Calculated properties

Ir$_{3}$SiGe (P2/m), superlattice with a 1 + 1 repeat | r2SCAN | N(E) within ~0.4 eV of E$_{F}$: 0.221 states/eV per atom